formula; symmetry; system; theory; remark; result
In3GaAlN5; R3m; +3% biaxial (10-10) strain at constant perpendicular cell length; DFT-PBEsol; without LO-TO splitting; ω_max(Γ) 694 1/cm
YPd; Cmcm; -1.2% strain applied along the [010] axis; DFT-PBEsol; -; mean atomic volume 21.5 Å³/atom
ordered IrIn0.2Al0.8; P4/mmm; -; LAK; -; mean density of states in a window of roughly ±0.2 eV centred on EF 0.219 states/eV per atom
K4H2ClBr; P2/m; external pressure of 6 GPa; WC; -; mean atomic volume 21.8 Å³/atom
CaZnIn5; P4/mmm; -; PET-MAD-S 1.6 (machine-learned potential); -; "C44 2.46 GPa; ν_VRH 0.432; longitudinal sound velocity vl (polycrystalline) 2.728 km s⁻¹; transverse acoustic velocity vT in polycrystalline form 0.943 km s⁻¹; Debye characteristic temperature from elastic data 109.8 K"
Sn2PbSiO8; Cmm2; -; DFT-PBEsol; -; mean atomic volume 11.4 Å³/atom
Ba2MgInZn2Ga4; C222; (001)-plane biaxial strain: -1.5%; DFT-PBEsol; -; mean atomic volume 22.5 Å³/atom
SnGe2SiTe8; P-4; -; DFT-PBEsol; -; heat of formation 0.01 eV/atom
BaBeSnO4; Cm; -; DFT-r2SCAN; -; heat of formation -2.46 eV/atom
ZrAgAl2; P4/mmm; -; DFT-r2SCAN; -; "mean density of states in a window of roughly ±0.2 eV centred on EF 0.358 states/eV per atom; average Fermi velocity 6.202 10⁵ m/s; Drude plasma energy ħω_p averaged over directions 4.816 eV; ħω_p,ab 4.389 eV; intraband plasma frequency ωp (E ∥ c) 5.574 eV; directionally averaged resistivity–mean free path product 15.38 10⁻¹⁶ Ω m²"
MgBi4O8; P-1; +2% biaxial (001) strain at constant perpendicular cell length; PET-OMAD-S+D3(BJ) (machine-learned potential); without LO-TO splitting; ω_max(Γ) 530 1/cm
V2IrC; R3m; -; r2SCAN+SOC; doubtful: it includes the strain energy of another functional's geometry; heat of formation -0.63 eV/atom
FrNa2TaO4; I-42m; -; mBJ; -; effective mass of electrons 0.57 m_e
Co2GeS4; I-42m; -; PET-OMat-S (machine-learned potential); doubtful: it relaxed to a cell whose proportions differ from the given one's by over 8%; mean atomic volume 19.0 Å³/atom
SrCa2O3; P-3m1; -; DFT-PBEsol; -; calculated minimum vertical band gap 3.566 eV
RbNaSe; P4/nmm; -; MACE-MPA-0 (machine-learned potential); -; lowest zone-center optical phonon frequency (negative if imaginary) 57.00 1/cm